Formula, Space group, System, Method, Remark, Result
otherwise H-saturated Si(110) surface, -, "band of the symmetric Si-Cl stretch of Cl bonded to Si (one mode per cell) at the reacting site after the step SiH2Cl2(g) → SiHCl2* + H* (at two bonded surface atoms (bare Ge and bare Ge)), supercell cross-section 1.3 nm²", r²SCAN+rVV10, the product may have lower forms, harmonic wavenumber 517 cm-1; harmonic wavenumber with D in place of H 508 cm-1
"OH-covered monoclinic HfO₂(1̄11) (2.3 terminal OH nm⁻², 2.3 bridging OH nm⁻²)", -, "band of the symmetric C-H stretch of CH3 bonded to N (2 modes per cell) at the reacting site after the step O-H* + SiMe2(NMe2)2 → O-SiMe2(NMe2)* + HNMe2, supercell cross-section 1.3 nm²", rev-vdW-DF2, such values missed their lab check in r2SCAN+rVV10; the product may have lower forms, harmonic wavenumber (intensity-weighted mean) 2912 cm-1
β-Si3N4, P63/m, "Al on Si's site next to C on Si's site, charge -1, Cs symmetry, local vibrational mode: the highest of 2, in a phonon gap", PBEsol at r²SCAN's lattice, "its lab check passed, but had no case like this", harmonic wavenumber 818 cm-1
hydroxylated alpha-Al₂O₃ (0001) carrying 15.3 × 10¹⁴ bridging OH/cm², -, "band of the bend of OH bonded to two Al and Mo (mixed with the bend of OH bonded to two Al; the highest in wavenumber of 4 such; one mode per cell) at the reacting site after the step O-H* + MoOCl4 → O-MoOCl3* + HCl, supercell cross-section 1.4 nm²", GGA-PBEsol, such values missed their lab check in r2SCAN+rVV10; the product may have lower forms, harmonic wavenumber 1134 cm-1
"hydroxylated α-cristobalite SiO₂(101) (single silanols, 4.9 OH/nm²)", -, "band of the wag of CH2 bonded to C and Si (one mode per cell) at the reacting site after the step O-H* + Si(nPr)Cl3 → O-Si(nPr)Cl2* + HCl, supercell cross-section 1.6 nm²", rev-vdW-DF2, such values missed their lab check in r2SCAN+rVV10; the product may have lower forms, harmonic wavenumber 1188 cm-1
zinc-blende ZnSe, F-43m, "N on Se's site next to interstitial H, charge 0, C3v symmetry, local vibrational mode: the 2nd highest of 4, a bend or wag of H across its bond to N, 2-fold degenerate", RPBE at r²SCAN's lattice, -, "harmonic wavenumber (64-site cell, one k-point) 811 cm-1"
4H-SiC, -, "O–C defect pair (Oᵢ–Cᵢ), 4H polytype, charge 0, C1 symmetry, local vibrational mode: the 2nd highest of 6", PBEsol at r²SCAN's lattice, -, harmonic wavenumber 1064 cm-1
gaseous Mg(SH)⁺, -, "singlet, cation of: (sulfanyl)magnesium", ωB97X-D3(BJ), -, harmonic wavenumber (mode 1 of 3 in ascending order) 505 cm-1; harmonic wavenumber (mode 2 of 3 in ascending order) 613 cm-1; harmonic wavenumber (mode 3 of 3 in ascending order) 2718 cm-1
hydroxylated m-ZrO₂(1̄11) with 4.5 bridging OH/nm², -, "band of the bend of OH bonded to two Zr (the higher in wavenumber of 2 such; 5 modes per cell) at the reacting site before the step O-H* + HfCl4 → O-HfCl3* + HCl, supercell cross-section 1.3 nm²", r²SCAN+rVV10, such values missed their lab check in r2SCAN+rVV10, harmonic wavenumber (intensity-weighted mean) 773 cm-1; harmonic wavenumber with D in place of H 577 cm-1
"AlN(10-10), with one OH on each top Al and one H on each top N", -, "band of the bend of NH bonded to three Al (10 modes per cell), 0.9 nm² cell", GGA-PBEsol, -, harmonic wavenumber (intensity-weighted mean) 920 cm-1
clean Co(0001), -, "band of the scissor of CH2 bonded to C and S (one mode per cell) at the reacting site after the step EtSH → SEt* + H* (EtSH dissociates at a bond to H), supercell cross-section 0.8 nm²", rev-vdW-DF2, such values missed their lab check in r2SCAN+rVV10; the product may have lower forms, harmonic wavenumber 1402 cm-1
gaseous SbOBr⁻, -, "doublet, anion of: bromooxoantimony", ωB97X-D3(BJ), -, harmonic wavenumber (mode 1 of 3 in ascending order) 142 cm-1; harmonic wavenumber (mode 2 of 3 in ascending order) 202 cm-1; harmonic wavenumber (mode 3 of 3 in ascending order) 822 cm-1
Ge, -, "H–F defect pair (Hᵢ–Fᵢ), at the measured lattice, charge 0, C3v symmetry, local vibrational mode: the 2nd highest of 3, mainly a stretch of Ge-F", r²SCAN, the structure may be metastable in r2SCAN, "harmonic wavenumber 442 cm-1; harmonic wavenumber (64-site cell, one k-point) 439 cm-1"